Simulation summary

compound & space group & system & functional & remark & A_iso(⁶⁹Ga) [MHz] & b(⁶⁹Ga) (axial hf term, A∥ = a + 2b) [MHz] \\
\hline
β-Ga2O3 & C2/m & Cr on Ga's site, charge +2, spin 1/2, on the Ga site with 4 O at a mean 1.84 Å, about Cs symmetry, nucleus: Ga with 4 O at 1.82 to 1.92 Å, 3.06 Å from the atom with the most spin, mean of 2 alike & DD-PBE0 on HSE06 geometries & the isotropic part lacks core polarization & 36.8 & 3.25 \\
GaN & - & Al-vacancy pair (AlGa–VGa), charge -2, spin 1/2, about C1 symmetry, nucleus: Ga with 4 N at 1.92 to 1.97 Å, 1.92 Å from the atom with the most spin & HSE06 & the isotropic part lacks core polarization & -103 & 1.13 \\
GaAs & - & missing Ga atom (VGa), charge -1, spin 1, about C3v symmetry, nucleus: Ga with 4 As at 2.43 to 2.48 Å, 4.58 Å from the atom with the most spin, mean of 3 alike & PBEsol on HSE06 geometries & probably depends on the cell's size; the isotropic part lacks core polarization & 4.92 & 1.28 \\
InGaZnO4 & #10 & Rh atom occupying a Ga lattice site (RhGa), Ga and Zn ordered in rows, charge +1, spin 1/2, about Cs symmetry, nucleus: Ga with 5 O at 1.85 to 2.19 Å, 3.4 Å from the atom with the most spin, mean of 2 alike & PBEsol on HSE06 geometries & the isotropic part lacks core polarization & 91.4 & 6.47 \\
zinc-blende GaP & F-43m & O on P's site, charge 0, spin 1/2, about C3v symmetry, nucleus: Ga with 3 P at 2.36 Å, with the most spin & r²SCAN on HSE06 geometries & the isotropic part lacks core polarization; in a test radical the isotropic part was over 25% off the all-electron value & 1628 & 81.2 \\
sapphire (Al2O3) & - & Ga atom occupying an Al lattice site (GaAl), charge +1, spin 1/2, about C1 symmetry, nucleus: Ga with 5 O at 1.83 to 2.04 Å, part of the defect, 2.4 Å from the atom with the most spin & HSE06 & the isotropic part lacks core polarization & -55.4 & 1.47 \\
bixbyite In2O3 & #206 & Ga-vacancy pair (GaIn–VIn), charge 0, spin 1/2, on the In site with 6 O at a mean 2.19 Å and the In site with 6 O at a mean 2.19 Å, about C1 symmetry, nucleus: Ga with 5 O at 1.88 to 2.12 Å, part of the defect, 3.3 Å from the atom with the most spin & r²SCAN on HSE06 geometries & the isotropic part lacks core polarization; in a test radical the isotropic part was over 25% off the all-electron value & -2.45 & 0.26 \\
Si & - & Ga-Fe pair (Ga_Si–Fe_i), charge 0, spin 3/2, about C3v symmetry, nucleus: Ga with 4 Si at 2.33 to 2.44 Å and 1 Fe at 2.49 Å, part of the defect, 2.49 Å from the atom with the most spin & DD-PBE0 on HSE06 geometries & the isotropic part lacks core polarization & -14.5 & -4.06 \\